First-principles data

HSE06+D3(BJ) run on MoS3TeV (P-6m2) finished: mean density of states in a window of roughly ±0.4 eV centred on EF = 0.140 states/eV per atom, spin polarization near the Fermi level = 31.40 %, largest single-site spin moment (m_max) = 1.205 Bohr magnetons
r2SCAN+rVV10 run on BFe6Ga2 (P31m), point defect Sn_Ga, 1 in 6 finished: mean density of states in a window of roughly ±0.4 eV centred on EF = 0.491 states/eV per atom, spin polarization near the Fermi level = -60.05 %, net spin magnetisation per cell = 44.52 Bohr magnetons, largest single-site spin moment (m_max) = 2.751 Bohr magnetons
r2SCAN+D4 run on Ag6Al5 (Cm), neutral Ag vacancy (site 1 of 6), 33-atom cell finished: mean density of states in a window of roughly ±0.4 eV centred on EF = 0.302 states/eV per atom
HSE12s run on C3Ge4Si5 (P3m1), neutral point defect v_C (site 2 of 3), 36-atom cell finished: mean density of states in a window of roughly ±0.4 eV centred on EF = 0.196 states/eV per atom
r2SCAN run on AlFeRu2 (R-3m), point defect Hf_Fe, 1 in 8 finished: mean density of states in a window of roughly ±0.4 eV centred on EF = 0.540 states/eV per atom, spin polarization near the Fermi level = 3.89 %, net spin magnetisation per cell = 3.464 Bohr magnetons, largest single-site spin moment (m_max) = 3.044 Bohr magnetons
PBEsol run on Mn5Ti3 (Im-3m) finished: mean density of states in a window of roughly ±0.4 eV centred on EF = 0.993 states/eV per atom
PBEsol run on CCo2 (Pnnm), point defect Sb_Co, 1 in 16 finished: mean density of states in a window of roughly ±0.4 eV centred on EF = 0.835 states/eV per atom
mBEEF run on CoNi2Si4V2 (P3m1) finished: mean density of states in a window of roughly ±0.4 eV centred on EF = 0.545 states/eV per atom, spin polarization near the Fermi level = 16.85 %, largest single-site spin moment (m_max) = 0.908 Bohr magnetons
HSE06 run on AlCa2O4 (I4/mmm) finished: mean density of states in a window of roughly ±0.4 eV centred on EF = 0.556 states/eV per atom
r2SCAN+D3(BJ) run on HfScTe4 (P2/m) finished: mean density of states in a window of roughly ±0.4 eV centred on EF = 0.370 states/eV per atom
PBEsol run on AsBGaSb (Pmm2) finished: mean density of states in a window of roughly ±0.4 eV centred on EF = 0.095 states/eV per atom
HSEsol run on Ca2P3Pt7Zn (I-4m2) finished: mean density of states in a window of roughly ±0.4 eV centred on EF = 0.236 states/eV per atom
HISS run on Au2Cu3 (P4/m), point defect Ni_Au, 1 in 12 finished: mean density of states in a window of roughly ±0.4 eV centred on EF = 0.201 states/eV per atom
r2SCAN+SOC run on Ba5Ga2In (Fmmm), point defect Sn_Ga, 1 in 8 finished: mean density of states in a window of roughly ±0.4 eV centred on EF = 1.009 states/eV per atom
HSE12 run on Cu4O3 (I41/amd), point defect Ge_O (site 2 of 2), 8.33% Ge finished: mean density of states in a window of roughly ±0.4 eV centred on EF = 0.000 states/eV per atom, net spin magnetisation per cell = 6 Bohr magnetons, largest single-site spin moment (m_max) = 0.760 Bohr magnetons
r2SCAN run on Hf4ZnN2S (P-6m2), O substituting for N, 1 in 8 finished: mean density of states in a window of roughly ±0.4 eV centred on EF = 0.314 states/eV per atom